DFT results

[DFT (r2SCAN)] amorphous InGaZnO₄ with a low mass density of 5.24 g cm⁻³, O atom (bonded to 1 In and 2 Zn; 3.63 Å from the defect) at an O vacancy (charge 0; the missing O was bonded to 2 Ga and 1 Zn; nearest metals Ga at 1.7 Å, Ga at 1.8 Å, Zn at 1.9 Å, Zn at 2.9 Å and Zn at 3.6 Å) (remark: not checked against measurements; a learned potential made the glass; with the core hole its sign may differ): initial-state O 1s binding-energy shift (relative to its element's mean in the defect-free film) = -0.78 eV, initial-state O 1s binding-energy shift (relative to the same atom without the defect) = -0.18 eV
[DFT (r2SCAN)] amorphous InGaZnO_x (In/Ga/Zn molar ratio 3/1/1), O atom (bonded to 1 In and 3 Zn; 3.16 Å from the defect) at interstitial H (charge -1; as a hydroxyl; nearest metals In at 2.5 Å, Zn at 2.7 Å, In at 2.7 Å, In at 2.8 Å and In at 3.1 Å) (remark: not checked against measurements; a learned potential made the glass; it may ionize in a larger cell; metals trap two of the electrons, and in HSE06 such forms are almost never as stable as charge +1; includes a lasting rearrangement of the glass; without the cell's charged background, about 0.2 eV higher per unit of positive charge; with the core hole its sign may differ): initial-state O 1s binding-energy shift (relative to its element's mean in the defect-free film) = -0.35 eV, initial-state O 1s binding-energy shift (relative to the same atom without the defect) = -0.30 eV
[DFT (r2SCAN)] amorphous InGaZnO_x (In/Ga/Zn molar ratio 1/3/6), O atom (bonded to 2 Ga and 1 Zn; to 1 In, 2 Ga and 1 Zn without the defect; 2.98 Å from the defect) at interstitial H (charge -1; as a hydroxyl; nearest metals Ga at 2.3 Å, Zn at 2.4 Å, Zn at 2.5 Å, Zn at 2.6 Å and Zn at 2.6 Å) (remark: not checked against measurements; a learned potential made the glass; metals trap two of the electrons, and in HSE06 such forms are almost never as stable as charge +1; includes a lasting rearrangement of the glass; without the cell's charged background, about 0.2 eV higher per unit of positive charge; with the core hole its sign may differ): initial-state O 1s binding-energy shift (relative to its element's mean in the defect-free film) = 0.46 eV, initial-state O 1s binding-energy shift (relative to the same atom without the defect) = -0.17 eV
[DFT (r2SCAN)] Ga₂O₃ in the amorphous phase, O atom (bonded to 3 Ga; 1.52 Å from the defect) at interstitial H (charge +1; as a hydroxyl; nearest metals Ga at 2.2 Å, Ga at 2.3 Å, Ga at 2.6 Å, Ga at 2.9 Å and Ga at 2.9 Å) (remark: not checked against measurements; a learned potential made the glass; includes a lasting rearrangement of the glass; without the cell's charged background, about 0.2 eV higher per unit of positive charge; with the core hole its sign may differ): initial-state O 1s binding-energy shift (relative to its element's mean in the defect-free film) = 0.05 eV, initial-state O 1s binding-energy shift (relative to the same atom without the defect) = 0.10 eV
[DFT (r2SCAN)] amorphous InGaZnO_x (In/Ga/Zn molar ratio 1/1/4), O atom (bonded to 1 In, 1 Ga and 1 Zn; to 1 In, 1 Ga and 2 Zn without the defect; 3.41 Å from the defect) at interstitial H (charge -1; as H on metal; nearest metals Zn at 1.7 Å, In at 1.9 Å, Zn at 2.5 Å, In at 2.9 Å and Zn at 3.2 Å) (remark: not checked against measurements; a learned potential made the glass; usually not the lowest form at this charge; without the cell's charged background, about 0.2 eV higher per unit of positive charge; with the core hole its sign may differ): initial-state O 1s binding-energy shift (relative to its element's mean in the defect-free film) = 0.16 eV, initial-state O 1s binding-energy shift (relative to the same atom without the defect) = 0.20 eV
[DFT (r2SCAN)] amorphous In-Ga-Zn oxide (In:Ga:Zn = 1:2:1), O atom (bonded to 3 In and 1 Zn; 3.91 Å from the defect) at interstitial H (charge -1; as H on metal; nearest metals In at 1.8 Å, Ga at 2.2 Å, Ga at 2.7 Å, Zn at 3.1 Å and In at 3.1 Å) (remark: not checked against measurements; a learned potential made the glass; usually not the lowest form at this charge; without the cell's charged background, about 0.2 eV higher per unit of positive charge; with the core hole its sign may differ): initial-state O 1s binding-energy shift (relative to its element's mean in the defect-free film) = 0.21 eV, initial-state O 1s binding-energy shift (relative to the same atom without the defect) = -0.05 eV
[DFT (r2SCAN)] amorphous InGaZnO_x (In/Ga/Zn molar ratio 5/1/3), O atom (bonded to 4 In; 2.85 Å from the defect) at an O vacancy (charge +2; the missing O was bonded to 2 In and 1 Zn; nearest metals Zn at 2.0 Å, In at 2.4 Å, In at 2.5 Å, In at 3.4 Å and In at 3.5 Å) (remark: not checked against measurements; a learned potential made the glass; without the cell's charged background, about 0.2 eV higher per unit of positive charge; with the core hole its sign may differ): initial-state O 1s binding-energy shift (relative to its element's mean in the defect-free film) = -0.18 eV, initial-state O 1s binding-energy shift (relative to the same atom without the defect) = 0.14 eV
[DFT (r2SCAN)] a-InGaO (In:Ga = 3:1), O atom (bonded to 3 In; 3.60 Å from the defect) at an O vacancy (charge +2; the missing O was bonded to 4 In; nearest metals In at 2.3 Å, In at 2.3 Å, In at 2.5 Å, In at 3.0 Å and In at 3.2 Å) (remark: not checked against measurements; a learned potential made the glass; includes a lasting rearrangement of the glass; without the cell's charged background, about 0.2 eV higher per unit of positive charge; with the core hole its sign may differ): initial-state O 1s binding-energy shift (relative to its element's mean in the defect-free film) = 0.18 eV, initial-state O 1s binding-energy shift (relative to the same atom without the defect) = 0.46 eV
[DFT (r2SCAN)] amorphous In-Ga-Zn oxide (In:Ga:Zn = 4:2:3), O atom (bonded to 3 In and 1 Ga; 2.54 Å from the defect) at an O vacancy holding one H (charge +1; as H on metal; the missing O was bonded to 3 In; nearest metals In at 2.1 Å, In at 2.2 Å, In at 2.4 Å, In at 3.1 Å and In at 3.2 Å) (remark: not checked against measurements; a learned potential made the glass; without the cell's charged background, about 0.2 eV higher per unit of positive charge; with the core hole its sign may differ): initial-state O 1s binding-energy shift (relative to its element's mean in the defect-free film) = 0.05 eV, initial-state O 1s binding-energy shift (relative to the same atom without the defect) = 0.32 eV
[DFT (r2SCAN)] amorphous InGaZnO_x (In/Ga/Zn molar ratio 2/1/1), O atom (bonded to 2 In, 1 Ga and 1 Zn; 3.27 Å from the defect) at an O vacancy holding two H (charge +2; as one H on metal and a hydroxyl; the missing O was bonded to 1 In, 1 Ga and 2 Zn; nearest metals In at 1.8 Å, Zn at 2.0 Å, Zn at 2.2 Å, Ga at 2.4 Å and Zn at 3.6 Å) (remark: not checked against measurements; a learned potential made the glass; without the cell's charged background, about 0.2 eV higher per unit of positive charge; with the core hole its sign may differ): initial-state O 1s binding-energy shift (relative to its element's mean in the defect-free film) = 0.49 eV, initial-state O 1s binding-energy shift (relative to the same atom without the defect) = -0.06 eV
[DFT (r2SCAN)] a-InZnO (In:Zn = 1:1), O atom (bonded to 4 In; 3.87 Å from the defect) at an O vacancy (charge 0; the missing O was bonded to 3 In; nearest metals In at 1.8 Å, In at 1.9 Å, In at 2.7 Å, Zn at 3.0 Å and Zn at 3.3 Å) (remark: not checked against measurements; a learned potential made the glass; with the core hole its sign may differ): initial-state O 1s binding-energy shift (relative to its element's mean in the defect-free film) = 0.07 eV, initial-state O 1s binding-energy shift (relative to the same atom without the defect) = -0.10 eV
[DFT (r2SCAN)] amorphous InGaZnO_x (In/Ga/Zn molar ratio 4/1/1), O atom (bonded to 2 In, 1 Ga and 1 Zn; 3.26 Å from the defect) at interstitial H (charge +1; as a hydroxyl; nearest metals In at 2.7 Å, Ga at 2.7 Å, In at 2.7 Å, In at 2.8 Å and In at 2.9 Å) (remark: not checked against measurements; a learned potential made the glass; without the cell's charged background, about 0.2 eV higher per unit of positive charge; with the core hole its sign may differ): initial-state O 1s binding-energy shift (relative to its element's mean in the defect-free film) = -0.36 eV, initial-state O 1s binding-energy shift (relative to the same atom without the defect) = 0.08 eV
[DFT (r2SCAN)] amorphous InGaZnO_x (In/Ga/Zn molar ratio 5/1/6), O atom (bonded to 4 In and 1 Ga; to 3 In and 1 Ga without the defect; 3.53 Å from the defect) at interstitial H (charge -1; as a hydroxyl; nearest metals Zn at 2.3 Å, In at 2.6 Å, In at 2.8 Å, Zn at 2.9 Å and In at 2.9 Å) (remark: not checked against measurements; a learned potential made the glass; it may ionize in a larger cell; metals trap two of the electrons, and in HSE06 such forms are almost never as stable as charge +1; without the cell's charged background, about 0.2 eV higher per unit of positive charge; with the core hole its sign may differ): initial-state O 1s binding-energy shift (relative to its element's mean in the defect-free film) = -0.18 eV, initial-state O 1s binding-energy shift (relative to the same atom without the defect) = -0.27 eV
[DFT (r2SCAN)] a-InGaO (In:Ga = 1:1), O atom (bonded to 1 In and 2 Ga; 3.34 Å from the defect) at interstitial H (charge -1; as a hydroxyl; nearest metals Ga at 2.3 Å, In at 2.5 Å, In at 2.8 Å, In at 3.1 Å and In at 3.4 Å) (remark: not checked against measurements; a learned potential made the glass; metals trap two of the electrons, and in HSE06 such forms are almost never as stable as charge +1; includes a lasting rearrangement of the glass; without the cell's charged background, about 0.2 eV higher per unit of positive charge; with the core hole its sign may differ): initial-state O 1s binding-energy shift (relative to its element's mean in the defect-free film) = 0.39 eV, initial-state O 1s binding-energy shift (relative to the same atom without the defect) = 0.05 eV
[DFT (r2SCAN)] In₂O₃ in the amorphous phase, O atom (bonded to 3 In; 3.10 Å from the defect) (the lower in shift of 2 such) at an O vacancy holding one H (charge +1; as H on metal; the missing O was bonded to 3 In; nearest metals In at 2.1 Å, In at 2.3 Å, In at 3.1 Å, In at 3.7 Å and In at 3.9 Å) (remark: not checked against measurements; a learned potential made the glass; includes a lasting rearrangement of the glass; without the cell's charged background, about 0.2 eV higher per unit of positive charge; with the core hole its sign may differ): initial-state O 1s binding-energy shift (relative to its element's mean in the defect-free film) = -0.61 eV, initial-state O 1s binding-energy shift (relative to the same atom without the defect) = -0.06 eV
[DFT (r2SCAN)] amorphous InGaZnO_x (In/Ga/Zn molar ratio 2/1/2), O atom (bonded to 2 In, 1 Ga and 1 Zn; 3.56 Å from the defect) at an O vacancy (charge +2; the missing O was bonded to 2 In and 2 Zn; nearest metals In at 2.4 Å, Zn at 2.7 Å, In at 2.8 Å, Zn at 3.2 Å and In at 3.6 Å) (remark: not checked against measurements; a learned potential made the glass; includes a lasting rearrangement of the glass; without the cell's charged background, about 0.2 eV higher per unit of positive charge; with the core hole its sign may differ): initial-state O 1s binding-energy shift (relative to its element's mean in the defect-free film) = 0.34 eV, initial-state O 1s binding-energy shift (relative to the same atom without the defect) = -0.02 eV
[DFT (r2SCAN)] amorphous InGaZnO_x (In/Ga/Zn molar ratio 1/4/1), O atom (bonded to 1 In and 2 Ga; 3.39 Å from the defect) at interstitial H (charge +1; as a hydroxyl; nearest metals Ga at 2.4 Å, Ga at 2.5 Å, Ga at 2.6 Å, Ga at 2.6 Å and In at 2.7 Å) (remark: not checked against measurements; a learned potential made the glass; without the cell's charged background, about 0.2 eV higher per unit of positive charge; with the core hole its sign may differ): initial-state O 1s binding-energy shift (relative to its element's mean in the defect-free film) = -0.08 eV, initial-state O 1s binding-energy shift (relative to the same atom without the defect) = 0.17 eV